Computed values

Calculations on CuScMg (No. 107) with PET-OMat-S (machine-learned potential) yield an elastic constant C44 of 43.07 GPa, a Poisson's ratio (Hill average) of 0.271, a longitudinal speed of sound in a polycrystal of 5.084 km/s, a transverse speed of sound in a polycrystal of 2.851 km/s and an elastic Debye temperature of 354.3 K.

With MS1, we obtain for NiAuSb (No. 216) a density of states within about 0.2 eV of the Fermi level of 0.506 states/eV per atom and a mean Fermi velocity of 7.915 10⁵ m/s.

Calculations on ordered AlP0.5Sb0.5 (No. 115) ((110) in-plane biaxial strain of +2%) with r2SCAN yield a calculated smallest direct gap of 0.877 eV.

Calculations on delafossite YCuO2 (R-3m) with r2SCAN yield a volume of 15.3 Å³/atom.